First-principles data

formula	space group	case	method	remark	work function φ [eV]	experimental value
LaAu (010)	Cmcm	film thickness 11.4 Å	GGA-PBE	-	1.92	-
MgZn	-	film with its surfaces parallel to the (100) planes, thickness ≈ 8 Å, indexed as {11-20} in the underlying hexagonal cell, Cd substituted for the outermost Mg	GGA-PBE	-	4.03	-
CdIn₃ (0001)	P6₃/mmc	film thickness 10.8 Å	GGA-PBEsol	-	3.87	-
TiSi₂	-	film with its surfaces parallel to the (001) planes, thickness: approx. 9 Å	SCAN	-	3.71	-
In	I4/mmm	(100) surface, 16.8 Å film	r2SCAN+SOC	-	3.97	In (tetragonal, I4/mmm): work function 4.12 eV
Cu	-	film with its surfaces parallel to the (110) planes, approximately 8 Å thick, with Au on the outermost Cu sites	LDA	-	5.35	-
VSnS₂Se₂	Pm	free-standing 2D crystal, 2 layers thick	LDA	doubtful	5.75	-
LiTiO2	I41/amd	(100) surface, 8.1 Å film	GGA-PBE	-	2.14	-